Simulation summary

At the r2SCAN level, Ni9Cu3Ge4Si2 in P-62m shows a density of 8.50 g/cm³, an energy above competing phases of 62 meV/atom, a cohesive energy of 4.61 eV/atom and a states at Fermi level of 0.26 per eV per atom.

According to r²SCAN+rVV10, a (10-11)-oriented surface of Rh2SbTe in P-6m2 has a surface energy of 1.13 J/m2.

At the r2SCAN level, YbIr3Ge2 in Imma shows a volume of 17.0 Å³/atom.

According to r²SCAN+rVV10, La3Ga4ClF in R3m has a density of 5.89 g/cm³, an energy above competing phases of 65 meV/atom, a cohesive energy of 4.62 eV/atom and a states at Fermi level of 0.49 per eV per atom.

According to r2SCAN, KZr10O2N9 in P-3m1 (spin-unpolarized) has an energy of formation of -2.00 eV/atom.

At the r²SCAN+rVV10 level, Ac3IrC4 in C2/m shows an energy of formation of -0.32 eV/atom.

At the r2SCAN level, sodium cobalt selenide (NaCo3Se3) in P63/m shows a bulk modulus of 34 GPa.

According to HSE06, LaInAsN in P63mc has a net moment of 0.00 μB/atom.

According to LDA, a (001)-oriented surface of lanthanum terbium gold arsenide (La2TbAu2As4) in C2/m has a work function of 5.48 eV.

At the HSE06 level, indium aluminum nitride (InAl3N4) in Pmn21 shows a theoretical least direct gap of 3.92 eV and a theoretical band gap with spin-orbit coupling of 3.92 eV.

According to r2SCAN, V_Ni^{0} in Sc-Ni-Pd compound Sc3NiPd2 in P4/mmm has a change of the net moment by a vacancy of 0.00 μB.

At the r²SCAN+rVV10 level, Na2Hf6P3Te6 in P-31m shows an energy of formation of -1.21 eV/atom.